[SevenNet-0 (machine-learned potential)] Cr2NbC3 (P-3m1) (remark: without LO-TO splitting): top optical phonon = 601 cm⁻¹
[EAM (force field)] L10 NiFe, biaxially strained by -1% in the (001) plane (remark: without LO-TO splitting): top optical phonon = 297 cm⁻¹